Computed values

HSE06 with spin-orbit coupling where it matters, at 300 K predicts that Ga2Ge2O7 (C2/c) (carriers: electrons) has an n-type DOS effective mass md* at the HSE06 level of 0.33 m_e.